DFT results

The (11-20) surface of FeCo3 (space group R-3m) (6.2 Å film) was studied in DFT-PBEsol, where its surface energy equals 2.87 J/m2.

The (100) face of In3SbTe2 (indium antimony telluride) (space group Immm, #71) (4.3 Å film) was studied in SCAN+rVV10 (remark: doubtful: it includes the strain energy of another functional's geometry), where its surface energy equals 0.42 J/m2.

The (110) face of ordered TiIn0.5Ga0.5 (space group P4/mmm, #123) (6.1 Å film) was studied in DFT-PBEsol, where its surface energy equals 1.58 J/m2.

The (11-20) face of Mg4Pd3Au (space group R-3m, #166) (11.2 Å film) was studied in DFT (LDA) (remark: doubtful: it includes the strain energy of another functional's geometry), where its surface energy equals 1.40 J/m2.

Within vdW-DF2, the (010) face of Ag5Sn (space group Cmmm, #65) (12.1 Å film) is found to have a surface energy of 0.71 J/m2.

Within DFT-HSE06, the (100) face of Sc4TiN4 (space group I4/m, #87) (3.5 Å film) (remark: doubtful: it includes the strain energy of another functional's geometry) is found to have a surface energy of 1.73 J/m2.

The (100) face of Sc5SbSe4 (space group Immm, #71) (11.0 Å film) was studied in DFT-HSE06 (remark: doubtful: it includes the strain energy of another functional's geometry), where its surface energy equals 0.38 J/m2.

The (010) surface of Au3GeSb (space group P-1) (12.4 Å film) was studied in DFT-HSE06 (remark: doubtful: it includes the strain energy of another functional's geometry), where its surface energy equals 0.37 J/m2.

Within DFT-HSE06, the (11-20) surface of CaYCu2Ge2 (space group P-3m1) (4.2 Å film) (remark: doubtful: it includes the strain energy of another functional's geometry) is found to have a surface energy of 1.23 J/m2.

The (110) face of NbMo3 (space group Fm-3m, #225) (6.7 Å film) was studied in DFT-r2SCAN, where its surface energy equals 3.05 J/m2.

Within HISS, the (11-20) surface of Cr2Mn (space group P-3m1) (9.8 Å film) (remark: doubtful: it includes the strain energy of another functional's geometry) is found to have a surface energy of 3.92 J/m2.

The (100) face of CsAg3Se2 (space group C2/m, #12) (22.8 Å film) was studied in DFT-r2SCAN, where its surface energy equals 0.45 J/m2.

The (100) surface of Sc5CN4 (space group I4/m) (10.7 Å film) was studied in DFT-HSE06 (remark: doubtful: it includes the strain energy of another functional's geometry), where its surface energy equals 1.86 J/m2.

The (100) surface of WMoCr (space group P4/nmm) (9.1 Å film) was studied in DFT-PBEsol, where its surface energy equals 3.65 J/m2.

Within MEAM (force field), the (100) face of CoPd3 (space group I4/mmm, #139) (3.8 Å film) is found to have a surface energy of 1.86 J/m2.

Within DFT-PBEsol, the (100) face of ZrTiAg (space group I4mm, #107) (9.3 Å film) is found to have a surface energy of 1.94 J/m2.